We ran ωB97X-D3(BJ) on the gas-phase oxidative addition IrCp(CO) + HBr → IrHCpBr(CO) and found that its net charge on the Ir atom in reactant 1 by Hirshfeld partitioning is 0.03 e, its length of the bromine–hydrogen bond that reacts in the second reactant is 1.42 Å, its Mayer bond order in reactant 2 of the Br–H bond involved in the reaction is 0.99 and its Hirshfeld partial charge on the Br atom of the second reactant is -0.10 e. We ran ωB97X-D3(BJ) on the gas-phase oxidative addition Ir(EtCp)(CO) + H2O → IrH(EtCp)(OH)(CO) and found that its net charge on the Ir atom in reactant 1 by Hirshfeld partitioning is 0.02 e, its length of the oxygen–hydrogen bond that reacts in the second reactant is 0.96 Å, its Mayer bond order in reactant 2 of the O–H bond involved in the reaction is 1.00 and its Hirshfeld partial charge on the O atom of the second reactant is -0.33 e.